(001) BaSn2O3 surface (space group Imma), 15.4 Å film | r2SCAN | surface energy σ: 0.3 J m-2
(11-20) HfTaB4 surface (space group P6/mmm), 9.3 Å film | HSE06 (remark: doubtful: it includes the strain energy of another functional's geometry) | surface energy σ: 2.9 J m-2
(0001) Fe2Ni7 surface (space group P-31m), 6.0 Å film | PBEsol | surface energy σ: 2.2 J m-2
(100) SrCrMn2F8 surface (space group Cmmm), 7.0 Å film | AM05 (remark: not the ground state; doubtful: it includes the strain energy of another functional's geometry) | surface energy σ: 0.4 J m-2
(010) Ag2TlAsS4 surface (space group I222), 6.8 Å film | r2SCAN+SOC (remark: doubtful: it includes the strain energy of another functional's geometry) | surface energy σ: 0.2 J m-2
(100) TiNbSb surface (space group I4mm), 7.0 Å film | PBEsol | surface energy σ: 2.0 J m-2
(001) Au2Al surface (space group I41/amd), 17.1 Å film | LDA (remark: doubtful: it includes the strain energy of another functional's geometry) | surface energy σ: 0.8 J m-2
(001) RbPO3 surface (space group P21/c), 12.0 Å film | r2SCAN+D3(BJ)-ATM | surface energy σ: 0.3 J m-2